Computed values

formula	space group	case	method	result
trigonal ordered In₀.₅Ga₀.₅N	P3m1	-3% isotropic strain within the (0001) plane	LDA	strain-induced change in total energy 23.85 meV atom⁻¹; avg. in-plane stress (+ = tension) -10.08 GPa
orthorhombic SiS2	Ibam	+3.6% uniaxial strain along [100], other dimensions held	r²SCAN+rVV10	strain-induced change in total energy 1.066 meV atom⁻¹; uniaxial stress σ (positive in tension) 0.438 GPa